DFT-r2SCAN predicts that cubic Ca2FeH6 in Fm-3m, No. 225 has an enthalpy of formation of -0.61 eV atom⁻¹.
DFT-PBE predicts that rhombohedral CoTe6Br3 in R-3c, No. 167 has a density of 5.11 g/cm3, a formation energy ΔE_cp relative to the most competing phases of -25 meV/atom and a crystal binding energy relative to isolated atoms of 2.60 eV atom⁻¹.
r2SCAN+U gives monoclinic KPdCrF6 in Cc, No. 9 an enthalpy of formation of -2.51 eV atom⁻¹.
DFT-HSE06 predicts that BiOsSe in P21/c has a calculated E_gap of 1.20 eV.